Calculated properties

Within HSE06-D3(BJ)//r2SCAN+rVV10, the etch step (*Si)3Si(CH3) + H2O(g) + H2O(g) → (*Si)2Si(CH3)(OH) + *SiH + H2O(g) (H2O breaking the Si-Si back bond, with a second H2O as the proton's relay) on Si(111), with one CH3 on each top Si atom (1.15 nm² cell) (remark: its k-points omit Γ, so the gap may be too wide) is found to have a theoretical gap of the thin slab with its surface states (before the step) of 1.81 eV, a highest occupied level of the slab (before the step, relative to vacuum) of -4.37 eV, a lowest unoccupied level of the slab (before the step, relative to vacuum) of -2.56 eV, a theoretical gap of the thin slab with its surface states (after the step, with any gaseous product gone) of 1.88 eV, a highest occupied level of the slab (after the step, with any gaseous product gone, relative to vacuum) of -4.60 eV and a lowest unoccupied level of the slab (after the step, with any gaseous product gone, relative to vacuum) of -2.72 eV.

The etch step (*O)3SiH + HF(g) + H2O(g) → (*O)3SiF + H2(g) + H2O(g) (HF replacing H, with H2O as the proton's relay) on α-cristobalite SiO2(101) with 4.9 Si-H per nm² (1.63 nm² cell) was studied in HSE06-D3(BJ)//r2SCAN+rVV10, where its theoretical gap of the thin slab with its surface states (before the step) equals 8.44 eV, its highest occupied level of the slab (before the step, relative to vacuum) equals -8.95 eV, its lowest unoccupied level of the slab (before the step, relative to vacuum) equals -0.51 eV, its theoretical gap of the thin slab with its surface states (at the transition state) equals 7.21 eV, its theoretical gap of the thin slab with its surface states (after the step, with any gaseous product gone) equals 8.49 eV and its highest occupied level of the slab (after the step, with any gaseous product gone, relative to vacuum) equals -9.13 eV.

Within HSE06-D3(BJ)//r2SCAN+rVV10, the etch step *AlCl2 + HCl(g) → *AlCl2-Cl + H (on 1 N) (HCl splitting its H-Cl bond; once the site has reacted with 2 HCl) on clean AlN(10-10) surface (simulation box with 0.93 nm² in-plane area) (remark: the reference surface relaxed to a lower form; the site starts with other ligands than the equation's) is found to have a theoretical gap of the thin slab with its surface states (before the step) of 3.98 eV, a highest occupied level of the slab (before the step, relative to vacuum) of -7.36 eV and a lowest unoccupied level of the slab (before the step, relative to vacuum) of -3.38 eV.

The etch step (*Ge)3GeH + CF2(g) → (*Ge)2GeH-CF2-*Ge (CF2 inserting into the Ge-Ge back bond) on Ge(111) with a monolayer of H (one on each outermost Ge atom) (simulation box with 1.25 nm² in-plane area) was studied in r2SCAN+rVV10 (remark: its k-points omit Γ, so the gap may be too wide), where its theoretical gap of the thin slab with its surface states (before the step) equals 1.49 eV, its theoretical gap of the thin slab with its surface states (at the transition state) equals 1.17 eV and its theoretical gap of the thin slab with its surface states (with the products adsorbed) equals 1.57 eV.

Within HSE06-D3(BJ)//r2SCAN+rVV10, the etch step (*Ge)2(*SiH)GeH + OH(g) → (*Ge)2(*SiH)Ge• + H2O(g) (OH• taking H) on Si<sub>0.5</sub>Ge<sub>0.5</sub>(100)-(2×1):H (one H per dimer atom) (simulation box with 1.22 nm² in-plane area) (remark: its k-points omit Γ, so the gap may be too wide; one random arrangement of the alloy) is found to have a theoretical gap of the thin slab with its surface states (before the step) of 2.07 eV, a highest occupied level of the slab (before the step, relative to vacuum) of -5.27 eV and a lowest unoccupied level of the slab (before the step, relative to vacuum) of -3.20 eV.

The etch step CH2F2(g) → CH2F (on 1 O and 1 Zn) + F (on 1 Zn) (CH2F2 breaking its C-F bond) on pristine wurtzite ZnO(10-10) (simulation box with 1.34 nm² in-plane area) was studied in HSE06-D3(BJ)//r2SCAN+rVV10, where its theoretical gap of the thin slab with its surface states (before the step) equals 2.51 eV, its highest occupied level of the slab (before the step, relative to vacuum) equals -6.72 eV, its lowest unoccupied level of the slab (before the step, relative to vacuum) equals -4.21 eV, its theoretical gap of the thin slab with its surface states (at the transition state) equals 2.53 eV and its theoretical gap of the thin slab with its surface states (with the products adsorbed) equals 2.56 eV.

Within HSE06-D3(BJ)//r2SCAN+rVV10, the etch step (*N)SiF3 + HCl(g) → *NH + SiClF3(g) (HCl breaking the last Si-N back bond; once the site has reacted with 2 HF) on amorphous Si<sub>3</sub>N<sub>4</sub> terminated with 4.3 F atoms and 4.3 NH groups per nm² (initial coordination shell of the reacting Si: 3 F at 1.57, 1.57 and 1.58 Å plus 1 N at 1.68 Å, scissile bond 1.68 Å, supercell area 1.16 nm²) (remark: one patch of a glass that a learned potential made; one site of one small amorphous model; the reference surface relaxed to a lower form; the surface is metastable, as it has a lower form) is found to have a theoretical gap of the thin slab with its surface states (before the step) of 5.09 eV, a highest occupied level of the slab (before the step, relative to vacuum) of -7.08 eV and a lowest unoccupied level of the slab (before the step, relative to vacuum) of -1.99 eV.

Within HSE06-D3(BJ)//r2SCAN+rVV10, the etch step (*NH)2(*O)Si(OH) + HF(g) + HF(g) → (*NH)2(*O)SiF + HF(g) + H2O(g) (HF replacing OH, with a second HF as the proton's relay) on amorphous Si<sub>2</sub>N<sub>2</sub>O terminated with 1.7 NH<sub>2</sub>, 3.4 OH and 3.4 NH groups per nm² (reacting Si: initial d(Si-O) = 1.62, 1.66 Å, d(Si-N) = 1.70, 1.73 Å, 1.62 Å bond broken, 1.18 nm² supercell) (remark: one patch of a glass that a learned potential made; one site of one small amorphous model; the surface is metastable, as it has a lower form) is found to have a theoretical gap of the thin slab with its surface states (before the step) of 5.19 eV, a highest occupied level of the slab (before the step, relative to vacuum) of -6.25 eV and a lowest unoccupied level of the slab (before the step, relative to vacuum) of -1.06 eV.

The etch step (*C)3Si(OH) + HBr(g) → (*C)2SiBr(OH) + *CH (HBr breaking the Si-C back bond) on OH-terminated 4H-SiC(0001) (one OH per surface Si atom) (simulation box with 0.98 nm² in-plane area) was studied in HSE06-D3(BJ)//r2SCAN+rVV10 (remark: on the hexagonally stacked one of this polytype's two terraces), where its theoretical gap of the thin slab with its surface states (before the step) equals 3.38 eV, its highest occupied level of the slab (before the step, relative to vacuum) equals -6.29 eV, its lowest unoccupied level of the slab (before the step, relative to vacuum) equals -2.91 eV and its theoretical gap of the thin slab with its surface states (with the products adsorbed) equals 3.29 eV.